Computed values

DFT (PBE) run on TiRuSi in Pnma, +1.5% shear strain between [001] and [010] finished: average DOS within approximately ±0.4 eV of the Fermi level = 0.608 states/eV per atom, energy difference ΔE with respect to the unstrained lattice = 1.054 meV/atom, tangential stress = 1.529 GPa
PET-OMat-S (machine-learned potential) run on TiCoSi in P-62m, -1.5% biaxial strain in the (0001) plane finished: energy difference ΔE with respect to the unstrained lattice = 4.768 meV/atom, mean in-plane stress σ∥ (positive = tensile) = -4.000 GPa